Computed values

PBEsol run on Zn8S5Se3 (R3m), neutral V_{Zn} defect (site 8 of 8), 48-atom cell, μ_i = μ_i(pure element) finished: formation energy = 3.77 eV
PBEsol run on Sr2Au4InGa3 (P-4m2), neutral Au_{i} defect, 30-atom cell, μ_i = μ_i(pure element) finished: formation energy = 0.83 eV